Computed values

LaRuNiAs$_2$ (lanthanum ruthenium nickel arsenide) (P4/nmm), (100) surface plane, slab thickness = 6.4 Å | r²SCAN | N(E) within ~0.2 eV of E$_F$: 0.692 states/eV per atom